DFT-r2SCAN predicts that orthorhombic Pd5CuAu6 intermetallic (Cmmm, orthorhombic) has a field gradient's asymmetry (Cu) of 0.11.
DFT-r2SCAN gives orthorhombic Au4InBi intermetallic (Cmcm, orthorhombic) a field gradient's asymmetry (Bi) of 0.04.
DFT-r2SCAN gives orthorhombic Sr2RhPtSn4 intermetallic (Amm2, orthorhombic) a field gradient's asymmetry (Rh) of 0.08, a field gradient Vzz (Pt) of -8.02 ×10²¹ V/m² and a field gradient's asymmetry (Pt) of 0.44.
DFT-r2SCAN predicts that monoclinic calcium bismuth ruthenium oxide CaBi2RuO8 (P2/m, monoclinic) has a field gradient's asymmetry (Bi) of 0.04.
DFT-r2SCAN gives MoPd2Pt3 (Cmmm) a field gradient's asymmetry (Mo) of 0.80.
DFT-r2SCAN gives Co2NiIr2 (P-1) a field gradient's asymmetry (Ni) of 0.12.
DFT-r2SCAN predicts that triclinic CaLa3Ir intermetallic (P-1, triclinic) has a field gradient's asymmetry (Ca) of 0.49, a field gradient Vzz (Ir) of -28.8 ×10²¹ V/m² and a field gradient's asymmetry (Ir) of 0.11.
DFT-r2SCAN predicts that orthorhombic ScRuPtZn intermetallic (Pmmm, orthorhombic) has a field gradient's asymmetry (Ru) of 0.32.
DFT-r2SCAN predicts that tetragonal AlZnIr2Co2V2 (P-4m2, tetragonal) has a field gradient's asymmetry (Co) of 0.43, a field gradient Vzz (Ir) of 2.24 ×10²¹ V/m² and a field gradient's asymmetry (Ir) of 0.14.
r2SCAN+rVV10 gives triclinic sodium bismuth gold chloride Na2BiAuCl6 (P1, triclinic) a field gradient's asymmetry (Bi) of 0.25, a field gradient Vzz (Au) of -34.8 ×10²¹ V/m² and a field gradient's asymmetry (Au) of 0.24.
r2SCAN+rVV10 gives triclinic MnAu2(CN)8·8H2O (P-1, triclinic) a field gradient's asymmetry (Mn) of 0.27.
DFT-r2SCAN predicts that Y3Ir5B2 (P4/mbm) has a field gradient's asymmetry (B) of 0.27 and a highest NQR line (B) of 0.143 MHz.
DFT-r2SCAN gives tetragonal La4Au intermetallic (I4/m, tetragonal) a field gradient's asymmetry (La) of 0.25, a field gradient Vzz (Au) of 8.30 ×10²¹ V/m² and a field gradient's asymmetry (Au) of 0.00.
DFT-r2SCAN predicts that ScCoIrB2 (I-4m2) has a field gradient's asymmetry (B) of 0.63.
DFT-r2SCAN predicts that tetragonal La12YMg3 intermetallic (P4/mmm, tetragonal) has a field gradient's asymmetry (Y) of 0.00.
DFT-r2SCAN gives La2Pt5Ga4 (Fmmm) a field gradient's asymmetry (La) of 0.22.